First-principles data

compound & space group & case & method & remark & result \\
\hline
silanol-terminated SiO$_{2}$(101) in the α-cristobalite structure, α$_{OH}$ = 4.9 OH/nm² (single silanols only) & - & reaction O-Mg(C5H5)* + H2O → O-Mg(OH)* + CpH (co-reactant's ligand exchange; following O-H* + MgCp2 → O-Mg(C5H5)* + CpH; the grafted Mg is bonded to one O and one OH of the surface), in-plane supercell area 1.63 nm² & ωB97M-V//r2SCAN+rVV10 with a CCSD(T) cluster correction & r2SCAN+rVV10 missed its lab check on barriers & forward reaction barrier from the adsorbed state 0.87 eV; ΔE$_{TS}$ with reactants at infinite separation as reference -0.11 eV; reverse barrier from the adsorbed products 0.68 eV; effective energy barrier including the desorption step (largest climb from any state to any later state) 0.87 eV \\
amorphous organosilicate dielectric (SiCOH) averaging 0.33 methyl groups per silicon atom (simulated as Si$_{30}$C$_{10}$O$_{55}$H$_{30}$) & - & reaction Si-CH3 + HF → Si-F + CH4 of one molecule with one Si-CH3 bond, single typical site: bond length 1.84 Å, Si under attack with 3 O and 1 C neighbors, departing C with 3 H and 1 Si neighbors and angles to the bond of 111°, 111° and 111° & transition-state theory on r2SCAN+rVV10 & not checked against measurements; the glass is a bond-switching model; may be several orders of magnitude too high; no tunnelling or back reaction & lg k at 25 °C (rate constant k in s⁻¹, reactant molecule already beside the bond) -19.2; log₁₀ of the pseudo-first-order rate constant per bond in s⁻¹, in equilibrium with gas at 1 bar and 25 °C -19.2 \\
gas-phase reaction Nb(NtBu)(NH2)3 → Nb(NtBu)(NH2)2 + NH2 & - & - & PBE0-D3(BJ) & not checked against measurements & enthalpy of bond dissociation at 298 K 385.1 kJ/mol; ΔS(298 K, 1 bar) for the reaction 172 J/(mol K) \\
substitutional Ge at a top-layer Al site of the Al-terminated NiAl(100) surface & - & - & r2SCAN+rVV10 on rescaled rev-vdW-DF2 geometries & the same calculation in rev-vdW-DF2 missed its lab check on pure metals; the clean slab may be magnetic & Ge-for-Al substitution energy vs. solid germanium and aluminum 0.24 eV \\
LaIn$_{3}$ & Pm-3m, #221 & r2SCAN lattice parameters and atomic positions & HSE06 + Boltzmann transport with a constant relaxation time & the same calculation in r2SCAN missed its lab check on Hall coefficients for a constant mean free path; the mean Hall coefficient's sign depends on the scattering that is assumed & weak-field ordinary Hall coefficient at 295 K -3.31 ×10⁻¹⁰ m³/C \\
Heusler Rh$_{2}$CuSn & Fm-3m, #225 & - & DFT-r2SCAN & not checked against measurements & total Fermi surface area, summed over both spins 22.7 Å⁻²; ⟨v$_{F}$⟩ 7.15 ×10⁵ m/s; Fermi-level DOS per atom 0.400 states/(eV atom) \\
interfacial C at coincident Mo(001)/TiN(001) & - & 1 solute per 0.79 nm², 8:9 surface unit cell match, twist angle 45°, TiN strain -0.7% and -0.7% & DFT-PBEsol & the same calculation in r2SCAN missed its lab check; an idealized interface, with no sites tried inside the TiN & free-surface minus interface segregation energy per solute atom (Rice-Wang, negative = embrittling), with the solute on the Mo fracture surface -0.37 eV \\
amorphous In-Ga-Zn-O (In:Ga:Zn = 1:1:2) & - & O atom (bonded to 1 In, 1 Ga and 2 Zn; 2.88 Å from the defect) at an O vacancy holding one H (charge +1; as H on metal; the missing O was bonded to 1 In, 1 Ga and 2 Zn; nearest metals Zn at 2.0 Å, Zn at 2.0 Å, In at 2.2 Å, Ga at 2.5 Å and Zn at 3.4 Å) & LAK on r2SCAN geometries & such values missed their lab check; a learned potential made the glass & ¹⁷O quadrupole coupling C_Q (eQV_zz/h) -2.58 MHz \\